Task: estimate the mTASK result for O-site H (H_O) (site 2 of 3) in monoclinic ZrMoO5 in C2/c (1 out of 20).
Answer: calculated widest band gap in the vicinity of the Fermi level 2.025 eV and calculated energy of the lowest unoccupied state relative to the highest occupied state 1.260 eV

Q: What does GGA-PBEsol give for a (101) slab of tetragonal RhIn2 in I4/mcm (4.3 Å thick layer) (remark: doubtful: the cells may differ in a second way, such as a distortion that only some of them made, so their differences needn't come from the stated change)?
A: The surface energy per unit area is 1.03 J/m2.

Q: What does HSE give for hexagonal Rh2Zn4GeSi in P-6m2 (remark: doubtful: the average over energy may be far from the value at the Fermi level itself, and can even change the other way)?
A: The density of states within about 0.4 eV of the Fermi energy is 0.161 states/eV per atom.

Q: What does PBEsol+DMFT give for Sn-site In (In_Sn) in monoclinic NbSn2S6 in C2/m (1 out of 12)?
A: The largest screened d-shell local moment in the paramagnetic phase is 0.201 μ_B and the largest unscreened (instantaneous) d-shell local moment is 1.663 μ_B.

Task: estimate the r²SCAN result for a (010) slab of monoclinic Sc6Ge2PTe3 in C2/m (5.9 Å thick layer).
Answer: density of states within about 0.2 eV of the Fermi energy 0.776 states/eV per atom

Task: estimate the r²SCAN+D3(BJ) result for a 2D sheet of stibnite Sb2S3 in Pnma (1 monolayer).
Answer: electron affinity (EA) 4.05 eV

Task: estimate the DD-RSH-CAM result for S-site P (P_S) in triclinic HgZnC4N4S4 in P1 (1 out of 8) (remark: doubtful).
Answer: calculated widest band gap in the vicinity of the Fermi level 3.262 eV

Q: What does DFT-LDA give for the (100) surface of CaScSb in I4/mmm (8.9 Å film)?
A: The density of states within about 0.2 eV of the Fermi energy is 1.293 states/eV per atom.

Task: estimate the PET-OMat-S (machine-learned potential) result for Nb3GaN in Cmcm.
Answer: B0 186 GPa

Task: estimate the r²SCAN result for a (10-10) slab of hexagonal MnCu4In in P63mc (4.2 Å thick layer).
Answer: density of states within about 0.2 eV of the Fermi energy 0.492 states/eV per atom and electron spin polarization in an energy window around EF -16.02 %

Q: What does GGA-PBEsol give for monoclinic Ba4Ca4Zn3Cd in Cm?
A: The enthalpy of formation is -0.14 eV per atom.

Task: estimate the HSE result for a (100) slab of orthorhombic InAl2NP2 in Imm2 (9.4 Å thick layer).
Answer: calculated bandgap 2.15 eV

Task: estimate the TM result for rhombohedral Au6In5Bi in R32 (remark: doubtful: it includes the strain energy of another functional's geometry).
Answer: enthalpy of formation -0.13 eV per atom

Q: What does GGA-PBEsol give for hexagonal Ba2Pt3Zn6 in P-62m?
A: The enthalpy of formation is -0.42 eV per atom.

Q: What does r²SCAN+rVV10 give for a (001) slab of tetragonal LuPO4 in I41/a (11.0 Å thick layer)?
A: The E_vac − E_VBM is 7.62 eV.

Q: What does HSE12s give for a (010) slab of orthorhombic Li2ZrO3 in Cmmm (19.0 Å thick layer)?
A: The electron affinity (EA) is 1.75 eV.

Task: estimate the GGA-PBEsol result for Nb2Mo3Si10 in Fmmm.
Answer: density of states within about 0.4 eV of the Fermi energy 0.247 states/eV per atom

Task: estimate the BEEF-vdW result for neutral interstitial H (H_i) in cubic Ca6InO8 in Fm-3m (30-atom cell, chemical potentials of the pure elements) (remark: doubtful: it includes the strain energy of another functional's geometry).
Answer: energy of formation -2.12 eV

Q: What does PBEsol+DMFT give for the neutral Fe vacancy (V_Fe) (next to 2 Co and 6 Fe) in tetragonal Fe8Co in I4/mmm (27-atom host supercell)?
A: The largest screened d-shell local moment in the paramagnetic phase is 2.234 μ_B and the largest unscreened (instantaneous) d-shell local moment is 2.603 μ_B.

Q: What does HSE give for a neutral N-on-C antisite (site 2 of 2) in Hf5C4N in C2/m (30-atom cell)?
A: The density of states within about 0.4 eV of the Fermi energy is 0.142 states/eV per atom.

Q: What does HSE give for a (001) slab of cubic NbSi in P213 (5.0 Å thick layer)?
A: The work function Φ is 3.84 eV.

Q: What does PBEsol+DMFT give for orthorhombic Ni5Sn in Cmmm?
A: The largest screened d-shell local moment in the paramagnetic phase is 0.191 μ_B, the largest unscreened (instantaneous) d-shell local moment is 1.012 μ_B and the m*/m_band is 1.804.

Task: estimate the GGA-PBEsol result for a (001) slab of cubic PdPS in P213 (8.7 Å thick layer).
Answer: work function Φ 5.24 eV

Task: estimate the GGA-PBEsol result for orthorhombic HfTiRh2Si2 in Pmn21.
Answer: B0 204 GPa

Q: What does HSE give for a (11-20) slab of trigonal LaYCu2Si2 in P-3m1 (6.2 Å thick layer) (remark: doubtful: the cells may differ in a second way, such as a distortion that only some of them made, so their differences needn't come from the stated change)?
A: The density of states within about 0.2 eV of the Fermi energy is 0.548 states/eV per atom.

Q: What does BEEF-vdW give for monoclinic Cu2MgZnP4O14 in C2 (remark: doubtful: the gap is so narrow that the bands may be inverted)?
A: The hole conductivity effective mass (directional harmonic mean) is 2.035 m0.

Task: estimate the rev-vdW-DF2 result for Sn4S3Se3Te2 in Pm.
Answer: enthalpy of formation -0.31 eV per atom

Task: estimate the HSE result for Ni-site Mg (Mg_Ni) in tetragonal NiTa2O6 in P42/mnm (1 out of 4) (remark: doubtful: it includes the strain energy of another functional's geometry).
Answer: energy of substitution -2.91 eV

Q: What does PBEsol+DMFT give for Mo-site W (W_Mo) in cubic TiMoCoAl in F-43m (1 out of 8)?
A: The largest screened d-shell local moment in the paramagnetic phase is 0.483 μ_B and the largest unscreened (instantaneous) d-shell local moment is 1.749 μ_B.

Measurements on CuNb2O6 (phase not stated) find a band gap of 1.9 eV (powder, p-type, solution combustion synthesis, calcined at 600 C).
Task: estimate the HSE result for Cu-site Fe (Fe_Cu) in triclinic CuNb2O6 in P-1 (1 out of 4) (remark: not the ground state; doubtful).
Answer: calculated widest band gap in the vicinity of the Fermi level 2.271 eV

Task: estimate the MACE-MPA-0 (machine-learned potential) result for SrRu2O6 in P63/mcm.
Answer: arithmetic mean of the Voigt and Reuss shear moduli 27.06 GPa, E_VRH 72.85 GPa, second-order elastic constant C11 152.9 GPa, second-order elastic constant C12 97.01 GPa, second-order elastic constant C13 38.47 GPa and second-order elastic constant C33 99.31 GPa

Task: estimate the r²SCAN+D3(BJ)-ATM result for Al-site Hg (Hg_Al) (12-fold site) in monoclinic Au7Al5 in C2/m (1 out of 15).
Answer: energy of substitution 1.22 eV